DFT results

## gas-phase reaction RuI3 + H2 → RuHI2 + HI
ωB97M(2)//PBE0-D3(BJ) results
remark: not checked against measurements
reaction enthalpy at 298 K: 73.8 kJ/mol

## vapor-phase CH<sub>3</sub>OH addition to MoO<sub>2</sub>F<sub>2</sub> producing Mo(OHCH<sub>2</sub>O)(OH)F<sub>2</sub>
r2SCAN-D4//ωB97X-D3(BJ) results
remark: not checked against measurements
reaction enthalpy at 298 K: 90.9 kJ/mol

## gas-phase reaction Nb(NMe2)5 → NbH(NMe2)4 + MeN=CH2
ωB97M-V//PBE0-D3(BJ) results
remark: not checked against measurements
reaction enthalpy at 298 K: 151.2 kJ/mol
Gibbs energy of reaction at 298 K and 1 bar: 89 kJ/mol
Gibbs energy of reaction at 500 K and 1 bar: 48 kJ/mol
Gibbs energy of reaction at 700 K and 1 bar: 9 kJ/mol

## gas-phase ligand exchange between MoO<sub>2</sub>Br<sub>2</sub> and Al(CH<sub>3</sub>)<sub>3</sub> to form MoO<sub>2</sub>(CH<sub>3</sub>)Br and Al(CH<sub>3</sub>)<sub>2</sub>Br
PW6B95-D3(BJ)//ωB97X-D3(BJ) results
remark: not checked against measurements
reaction enthalpy at 298 K: -43.5 kJ/mol

## gas-phase reaction between TiF<sub>4</sub> and SiH<sub>2</sub> yielding the insertion product Ti(SiH<sub>2</sub>F)F<sub>3</sub>
ωB97M-V//ωB97X-D3(BJ) results
remark: this method missed its lab check on transition metals' reaction enthalpies
reaction enthalpy at 298 K: -145.8 kJ/mol
Gibbs energy of reaction at 100 °C and 1 bar: -98.6 kJ/mol
Gibbs energy of reaction at 200 °C and 1 bar: -85.0 kJ/mol
Gibbs energy of reaction at 300 °C and 1 bar: -71.4 kJ/mol
Gibbs energy of reaction at 400 °C and 1 bar: -57.8 kJ/mol

## gas-phase reaction BCl<sub>3</sub> + H<sub>2</sub>O<sub>2</sub> → BCl<sub>2</sub>OOH + HCl
PW6B95-D3(BJ)//ωB97X-D3(BJ) results
reaction enthalpy at 298 K: -48.2 kJ/mol

## the gas-phase reaction Si(OiPr)4 + NH3 → Si(NH2)(OiPr)3 + iPrOH
ωB97M(2)//PBE0-D3(BJ) results
remark: not checked against measurements
reaction enthalpy at 298 K: 56.7 kJ/mol

## gas-phase reaction SeH(OEt) → SeH2 + MeCHO
PBE0-D3(BJ) results
remark: not checked against measurements
reaction enthalpy at 298 K: -35.5 kJ/mol
reaction entropy at 298 K and 1 bar: 152 J/(mol K)

## the gas-phase reaction Al(CH3CH(CH2)CH3)2(N(CH3)2) → Al(CH3CH(CH2)CH3)(N(CH3)2) + CH3CH(CH2)CH3
ωB97M(2)//PBE0-D3(BJ) results
remark: not checked against measurements
reaction enthalpy at 298 K: 337.4 kJ/mol

## gas-phase reaction MoOF4 + Si(NH2)(OSiH3)3 → MoO(NH2)F3 + SiF(OSiH3)3, second reactant: a molecular model of an amino group on oxide; surface modeled: silicon oxynitride
ωB97M-V//ωB97X-D3(BJ) results
remark: not checked against measurements
reaction enthalpy at 298 K: -31.5 kJ/mol
Gibbs energy of reaction at 100 °C and 1 bar: -33.1 kJ/mol
Gibbs energy of reaction at 200 °C and 1 bar: -33.2 kJ/mol
Gibbs energy of reaction at 300 °C and 1 bar: -33.4 kJ/mol
Gibbs energy of reaction at 400 °C and 1 bar: -33.4 kJ/mol

## gas-phase ligand exchange between Ga(C<sub>2</sub>H<sub>5</sub>)<sub>3</sub> and Si<sub>2</sub>H<sub>6</sub> to form GaH(C<sub>2</sub>H<sub>5</sub>)<sub>2</sub> and CH<sub>3</sub>CH<sub>2</sub>SiH<sub>2</sub>SiH<sub>3</sub>
CCSD(T)//ωB97X-D3(BJ) results
remark: not checked against measurements
reaction enthalpy at 298 K: -4.8 kJ/mol

## gas-phase reaction YI3 + NH3 → YI2(NH2) + HI
r2SCAN-D4//PBE0-D3(BJ) results
remark: not checked against measurements
reaction enthalpy at 298 K: 97.4 kJ/mol